Calculated properties

rev-vdW-DF2 run on N2H4 adsorbed on Rh(111) precovered with 3.0 PF3 per nm², 1.01 nm² cell finished: Bader charge on the adsorbate (net) = 0.34 e, change in work function due to adsorption = -0.93 eV, highest harmonic vibrational frequency of the adsorbate = 3391 cm-1
ωB97X-D3(BJ) run on post-reactive complex in the gas-phase abstraction reaction of RuH2(PF3)4 with OH to give RuH(PF3)4 and H2O, doublet finished: entropy difference ΔS vs. free reactants (298 K, 1 bar) = -105.9 J/(mol K), net charge of the first reactant fragment from Hirshfeld population analysis = 0.11 e, α minus β electron population on the first reactant's atoms = 1.00